Computed values

Compound  Space group  System  Method  Remark  Result
BCl3-adsorbed hydroxylated wurtzite ZnO(0001) slab with 5.6 bridging OH/nm²  -  coverage 0.92 per nm², reacted: split into BCl (on O) and 2 × Cl (on Zn), 2 B-Cl bonds opened  ωB97M-V//r²SCAN+rVV10  not checked against measurements; the slab has an unscreened polarization field; other products may be lower  adsorption energy with surface reaction, referenced to the gas-phase molecule (exothermic negative) -5.27 eV
3C-SiC  F-43m  La on C's site  r2SCAN  -  shortest La–Si separation, defect charge +2 2.53 Å; La off-site displacement, q = +2 0.83 Å; shortest La–Si separation, defect charge +1 2.53 Å; La off-site displacement, q = +1 0.81 Å; shortest La–Si separation, defect charge 0 2.53 Å; La off-site displacement, q = 0 0.81 Å
TiN(100) (clean surface)  -  reaction Ru(tmm)(CO)3 → Ru(tmm)(CO)2* + CO* (Ru(tmm)(CO)3 = tricarbonyl(trimethylenemethane)ruthenium) at a full inhibitor layer of hexafluoroacetylacetone (enol) (bound by Hhfac → C5HO2F6* + ½ H2; 2.8 per nm²), A = 1.78 nm², P = 10 Pa  transition-state theory on optB88-vdW//r²SCAN+rVV10  not checked against measurements; from a constrained structure, not a true saddle; its electronic state is in doubt; the final products' energy is unknown; with estimated vibrations  log10 of the net turnover frequency in s⁻¹ at 150 °C, neglecting competing reactions -42.1; log10 of the net turnover frequency in s⁻¹ at 250 °C, neglecting competing reactions -34.5; log10 of the net turnover frequency in s⁻¹ at 350 °C, neglecting competing reactions -29.3
bare (110) face of molybdenum  -  full inhibitor layer of CF3COOH (bound by CF3COOH → C2OF3* + O* + ½ H2), 1.54 nm² supercell, coverage of 3.9 molecules/nm²  optB88-vdW//r²SCAN+rVV10  r2SCAN+rVV10 missed its lab check on layers' densities and losses; the first product reacted further  mean ΔE_rxn per molecule -3.58 eV; ΔE for re-adding the most weakly bound molecule to the layer -2.51 eV
sapphire (Al2O3)  -  calcium on the aluminum site (Ca_Al), spin-polarized, total moment 2 μB at charge state +1 and 1 μB at charge state 0  r2SCAN  -  generalised configuration coordinate offset ΔQ between the +1 and 0 charge states 1.09 amu^½ Å; largest atom displacement on changing charge state, +1/0 0.10 Å
gaseous VOF2⁻  -  triplet, anion of: difluorooxovanadium  ωB97X-D3(BJ)  -  harmonic frequency ω_1 (of 6 modes, lowest first) 174 cm⁻¹; harmonic frequency ω_2 (of 6 modes, lowest first) 176 cm⁻¹; harmonic frequency ω_3 (of 6 modes, lowest first) 221 cm⁻¹; harmonic frequency ω_4 (of 6 modes, lowest first) 541 cm⁻¹; harmonic frequency ω_5 (of 6 modes, lowest first) 581 cm⁻¹; harmonic frequency ω_6 (of 6 modes, lowest first) 1002 cm⁻¹
amorphous In-Ga-Zn oxide (In:Ga:Zn = 5:1:6)  -  O atom (neighbours Zn at 1.90 Å (which has 3 O), In at 2.18 Å (5 O), In at 2.20 Å (5 O), In at 2.39 Å (6 O); 2.73 Å from the defect) at interstitial H (charge 0; as H on metal; nearest metals Zn at 1.7 Å, Zn at 1.8 Å, Ga at 2.9 Å, In at 3.0 Å and Zn at 3.1 Å)  LAK on r²SCAN geometries  a learned potential made the glass; the structure isn't a minimum in HSE06; this form is never the stable one in HSE06  ¹⁷O isotropic hyperfine coupling constant -10.8 MHz; ¹⁷O hyperfine coupling Axx (smallest-magnitude principal value) 1.5 MHz; intermediate-magnitude principal component of the oxygen-17 hyperfine interaction 1.6 MHz; principal value of A(¹⁷O) with the largest magnitude -35.6 MHz
SiO2(101) surface (α-cristobalite) bearing 4.9 OH/nm² as single silanols  -  reaction O-H* + Mn(EtCp)2 → O-Mn(EtCp)* + EtCpH (first ligand exchange), 1.63 nm² simulation cell  r²SCAN+rVV10  -  zero-point correction to Ea from the adsorbed state -0.19 eV
polar o-ZrO2 with 6.25% of the cations replaced by Gd and 1.56% of the O sites left vacant as compensation  -  +1% biaxial strain relative to the polar phase's (001) plane, lowest-energy orientation for this phase, one Zr30Gd2O63 SQS cell  r2SCAN  not checked against measurements  energy relative to the polar orthorhombic Pca2_1 film -5.2 meV per formula unit
monoclinic Ga2O3  -  gallium vacancy (V_Ga), Ga site in a shell of 4 O, mean radius 1.84 Å, charge states -1 and -2 with net moments of 2 μB and 1 μB respectively, the -1 state being metastable  HISS  one charge is never the lowest (negative U); the host also self-traps holes; from an extrapolated curve; such barriers missed their lab check, and real ones can be far lower  classical hole capture barrier at charge -2 from the configuration coordinate diagram 0.11 eV
amorphous multicomponent oxide with In, Ga and Zn cations in a mole ratio of 1:1:2  -  O atom (bonded to 4 Zn; 3.12 Å from the defect) at an O vacancy (charge +2; the missing O was bonded to 2 Ga and 1 Zn; nearest metals Ga at 2.1 Å, Zn at 2.4 Å, Zn at 3.1 Å, Ga at 3.2 Å and Zn at 3.5 Å)  r2SCAN  such values missed their lab check; a learned potential made the glass  ¹⁷O QCC (C_Q) -2.67 MHz; electric field gradient asymmetry parameter 0.60
reaction ScI3* + AlH2* → AlH2I* + ScI2* on the Al/Sc-terminated Al3Sc(111) surface  -  -  rev-vdW-DF2  this method missed its lab check  reaction barrier referenced to the separately adsorbed reactants 1.34 eV
gas-phase reaction Si(iBu)(NMe2)3 → Si(NMe2)3 + iBu  -  -  a collision-limit estimate on CCSD(T)//PBE0-D3(BJ)  not checked against measurements  upper-limit estimate of log10(k∞ / s⁻¹) at T = 200 °C -19.5; upper-limit estimate of log10(k∞ / s⁻¹) at T = 300 °C -12.3; upper-limit estimate of log10(k∞ / s⁻¹) at T = 400 °C -7.2
interstitial H in non-crystalline InGaZnO4  -  Δμ = 0 relative to ½H2, EF = CBM, sample 8 with 168 atoms  HISS  a learned potential made the glass; the activation energy is too high, to judge by measurements; corrected for the glass's own relaxation  formation plus migration energy for long-range diffusion, from the lowest-energy site, charge state +1 0.82 eV
vacant O site in amorphous In–Ga–Zn oxide (In:Ga:Zn = 1:3:2)  -  3-site average, 2 In + 1 Ga around O  HSE06  a learned potential made the glass; probably too shallow; leaves out levels buried in the valence band  filled KS defect level vs. CBM, q = 0 -1.91 eV
RhAl  Pm-3m  shear displacement of 1/2[11-1] across the (112) slip plane  LDA on r²SCAN geometries  not checked against measurements; the energy rises all the way to the end  γus (normal relaxation only) 1570 mJ/m²